First-principles data

1. NiPt3TiSi3 (Cmm2): SOGGA (remark: doubtful: it includes the strain energy of another functional's geometry) Ni4TiSi3–Pt4TiSi3 mixing energy (Cmm2 endmembers as reference) -19.36 meV per atom